1. zinc-blende BN, nitrogen-site hydrogen (H_N), charge state -2, off-site H (interstitial–vacancy-like), free-carrier scattering neglected, defect concentration 1×10²⁰ cm⁻³: r²SCAN + T-matrix and Boltzmann transport (remark: this method missed its lab check on dopants that give free carriers; the defect's scattering is probably a little low) mean phonon-defect scattering rate (3 THz) 0.47 ns⁻¹, mean phonon-defect scattering rate (4 THz) 1.6 ns⁻¹, mean phonon-defect scattering rate (6 THz) 8.7 ns⁻¹, mean phonon-defect scattering rate (8 THz) 30 ns⁻¹, mean phonon-defect scattering rate (12 THz) 140 ns⁻¹, mean phonon-defect scattering rate (16 THz) 160 ns⁻¹
2. rock-salt MgO, magnesium-site nickel (Ni_Mg), charge state 0, 2 unpaired spins, defect concentration 1e20 cm⁻³: HSE06 (partly with r²SCAN force constants) + T-matrix and Boltzmann transport (remark: the same calculation in r2SCAN missed its lab check; leaves out scattering by the defect's spin or reorientation) mean phonon-defect scattering rate (2 THz) 0.23 ns⁻¹, mean phonon-defect scattering rate (3 THz) 1.5 ns⁻¹, mean phonon-defect scattering rate (4 THz) 6.8 ns⁻¹, mean phonon-defect scattering rate (6 THz) 110 ns⁻¹, mean phonon-defect scattering rate (8 THz) 45 ns⁻¹, mean phonon-defect scattering rate (12 THz) 23 ns⁻¹
3. α-Al₂O₃, aluminum-site silicon (Si_Al), defect charge -1, concentration 1e20 cm⁻³, carrier-phonon scattering not included: PBEsol (partly with r²SCAN force constants) + T-matrix and Boltzmann transport (remark: the same calculation in r2SCAN missed its lab check on dopants that give free carriers; the defect's scattering is probably a little low; rough, as a distortion around the defect is nearly unstable) mean phonon-defect scattering rate (2 THz) 62 ns⁻¹, mean phonon-defect scattering rate (3 THz) 250 ns⁻¹, mean phonon-defect scattering rate (4 THz) 48 ns⁻¹, mean phonon-defect scattering rate (6 THz) 200 ns⁻¹, mean phonon-defect scattering rate (8 THz) 150 ns⁻¹, mean phonon-defect scattering rate (12 THz) 150 ns⁻¹
4. cubic BAs (F-43m), interstitial Si, charge +2, no free-carrier scattering, 1e20 defects/cm³: PBEsol (partly with r²SCAN force constants) + T-matrix and Boltzmann transport (remark: the same calculation in r2SCAN missed its lab check on dopants that give free carriers; from a small supercell, whose images affect the defect strongly) mean phonon-defect scattering rate (1.5 THz) 0.29 ns⁻¹, mean phonon-defect scattering rate (2 THz) 1.1 ns⁻¹, mean phonon-defect scattering rate (3 THz) 10 ns⁻¹, mean phonon-defect scattering rate (4 THz) 95 ns⁻¹, mean phonon-defect scattering rate (6 THz) 130 ns⁻¹, mean phonon-defect scattering rate (8 THz) 69 ns⁻¹
5. 4H-SiC (P63mc), Fe on C's site, 4H polytype, quasi-cubic (k) C site, charge +2, 2 unpaired electrons, Fe relaxed off the site, no free-carrier scattering, 1e20 defects/cm³: HSE06 (partly with r²SCAN force constants) + T-matrix and Boltzmann transport (remark: the same calculation in r2SCAN missed its lab check on dopants that give free carriers; the defect's scattering is probably a little low; leaves out scattering by the defect's spin or reorientation; from a small supercell, whose images affect the defect strongly) mean phonon-defect scattering rate (2 THz) 0.56 ns⁻¹, mean phonon-defect scattering rate (3 THz) 7.1 ns⁻¹, mean phonon-defect scattering rate (4 THz) 130 ns⁻¹, mean phonon-defect scattering rate (6 THz) 100 ns⁻¹, mean phonon-defect scattering rate (8 THz) 170 ns⁻¹, mean phonon-defect scattering rate (12 THz) 150 ns⁻¹
6. bixbyite In₂O₃, indium-site copper (Cu_In), In position of site symmetry S₆, defect charge +2, defect density 1E20/cm³, electron-phonon scattering not included: HSE06 (partly with r²SCAN force constants) + T-matrix and Boltzmann transport (remark: the same calculation in r2SCAN missed its lab check on dopants that give free carriers; the defect's scattering is probably a little low) mean phonon-defect scattering rate (0.5 THz) 0.044 ns⁻¹, mean phonon-defect scattering rate (1 THz) 0.57 ns⁻¹, mean phonon-defect scattering rate (1.5 THz) 2.3 ns⁻¹, mean phonon-defect scattering rate (2 THz) 6.1 ns⁻¹, mean phonon-defect scattering rate (3 THz) 37 ns⁻¹, mean phonon-defect scattering rate (4 THz) 65 ns⁻¹
7. beta-Si₃N₄, interstitial boron (Bᵢ), defect charge +1, concentration 1e20 cm⁻³, carrier-phonon scattering not included: HSE06 (partly with r²SCAN force constants) + T-matrix and Boltzmann transport (remark: the same calculation in r2SCAN missed its lab check on dopants that give free carriers; the defect's scattering is probably a little low; this method makes the pure crystal's conductivity far too high) mean phonon-defect scattering rate (2 THz) 0.74 ns⁻¹, mean phonon-defect scattering rate (3 THz) 13 ns⁻¹, mean phonon-defect scattering rate (4 THz) 14 ns⁻¹, mean phonon-defect scattering rate (6 THz) 110 ns⁻¹, mean phonon-defect scattering rate (8 THz) 100 ns⁻¹, mean phonon-defect scattering rate (12 THz) 130 ns⁻¹
8. zinc-blende InP (F-43m), Be on In's site, charge -1, no free-carrier scattering, 1e20 defects/cm³: PBEsol (partly with r²SCAN force constants) + T-matrix and Boltzmann transport (remark: the same calculation in r2SCAN missed its lab check on dopants that give free carriers; the defect's scattering is probably a little low) mean phonon-defect scattering rate (0.5 THz) 0.064 ns⁻¹, mean phonon-defect scattering rate (1 THz) 1.4 ns⁻¹, mean phonon-defect scattering rate (1.5 THz) 11 ns⁻¹, mean phonon-defect scattering rate (2 THz) 52 ns⁻¹, mean phonon-defect scattering rate (3 THz) 270 ns⁻¹